| formula | space group | system | theory | remark | result | experimental value |
|---|---|---|---|---|---|---|
| HgGeSe (1 1 0) surface | Pmn2₁ | 9.9 Å thick film | HSE06 | - | ionization energy 4.86 eV | - |
| InRh₃Mg₂ (0 1 0) surface | Cmmm | 13.2 Å thick film | HSE06 | doubtful: it includes the strain energy of another functional's geometry | E_surf 1.79 J/m^2 | - |
| Mo₃Ti (0 1 0) surface | Cmmm | 11.2 Å thick film | WC | doubtful: it includes the strain energy of another functional's geometry | E_surf 2.79 J/m^2 | - |
| Li2CaBr4 | C2/m | Te substituting for Br (3-fold site), 1 in 20 | r²SCAN+D3(BJ)-ATM | - | calculated largest energy gap near the Fermi level 3.094 eV; calculated E_LUMO − E_HOMO 1.009 eV | - |
| Au4SnGeSb2 | Imma | - | r²SCAN-L | doubtful: it includes the strain energy of another functional's geometry | formation energy from the elements 0.05 eV atom⁻¹ | - |
| Cs₂SO₃ | P3̄m1 | - | PBEsol | - | hole effective mass (harmonic mean over directions) 2.144 m_0 | - |
| ZrNbGa | P4/nmm | (100) surface, 3.8 Å film | PBEsol | - | calculated band gap 0.00 eV | - |
| akimotoite (MgSiO3) | R-3 | Te substituting for Si, 1 in 8 | LDA | - | calculated largest energy gap near the Fermi level 3.368 eV; calculated E_LUMO − E_HOMO 3.368 eV | undoped MgSiO3 (enstatite, Pbca): band gap 8.8 eV (300 K, normal-incidence specular reflectance) |
| CuLaSrTe₃ | P2₁/m | - | r2SCAN | - | atomic volume 33.5 Å3/atom | - |
| Al₂Ga₂InP₅ | I4̄m2 | Cd substitutional on Ga, 1 out of 6 | HSE06 | - | calculated largest energy gap near the Fermi level 1.883 eV; calculated E_LUMO − E_HOMO 0.000 eV | - |
| In8Se7S | P3m1 | neutral In vacancy (site 2 of 8), 48-atom cell, from the pure elements | LDA | doubtful: it includes the strain energy of another functional's geometry | formation energy E_f 2.61 eV | - |
| NiB₄ (112̄0) surface | R3̄m | 10.1 Å thick film | r2SCAN | - | E_surf 2.37 J/m^2 | - |
| Pt₃Ir₃Ti₂ | Pmmm | neutral Ir-on-Pt antisite (next to 6 Ir, 2 Pt and 4 Ti), 32-site supercell, all Δμ = 0 relative to the elemental phases | SOGGA | doubtful: it includes the strain energy of another functional's geometry | formation energy E_f 0.12 eV | - |
| Co₃Rh₃Mo₂ | P6̄m2 | neutral Co-on-Mo antisite (site 2 of 2), 24-atom supercell | r2SCAN | - | D(E) averaged from about 0.4 eV below to about 0.4 eV above EF 0.713 states/eV per atom; near-EF spin polarization -20.24 %; net spin magnetic moment per cell 13.94 μ_B; maximum site-projected spin moment 2.142 μ_B | - |
| In₃MgLaSr₃ | R3m | - | PET-MAD-S 1.6 (machine-learned potential) | - | VRH shear modulus G 18.75 GPa; Hill-averaged Young's modulus 47.01 GPa; maximum zone-centre vibrational frequency of the computational cell 175.2 cm⁻¹; La₄MgIn₃–Sr₄MgIn₃ mixing energy (R3̄m endmembers as reference) 8.255 meV per atom; Poisson's ratio (Voigt–Reuss–Hill average) 0.254; longitudinal sound velocity vl (polycrystalline) 3.419 km/s | - |
| ordered Hg₀.₅Zn₀.₅Se (1 0 0) surface | Pna2₁ | 14.3 Å thick film | MACE-MPA-0 (machine-learned potential) | - | E_surf 0.18 J/m^2 | - |